Within vdW-DF-cx, CuAu-ordered GaAs0.5Sb0.5 (P-4m2, #115) is found to have a bulk modulus B of 55 GPa.